Calculated properties

- F8IO2Sb (P21/c), 6 GPa: rVV10 (remark: without LO-TO splitting) highest phonon wavenumber at q = 0 (without LO–TO splitting) 764 cm-1
- AsGa2P (Cm), (010) biaxial strain, ε = +1%: GGA-PBEsol (remark: without LO-TO splitting) highest phonon wavenumber at q = 0 (without LO–TO splitting) 354 cm-1
- SrPdP (P63/mmc): r²SCAN (remark: without LO-TO splitting) highest phonon wavenumber at q = 0 (without LO–TO splitting) 304 cm-1
- AsBaCdF (P4/nmm), uniaxial [001] strain of +0.75%: GGA-PBEsol (remark: without LO-TO splitting) highest phonon wavenumber at q = 0 (without LO–TO splitting) 252 cm-1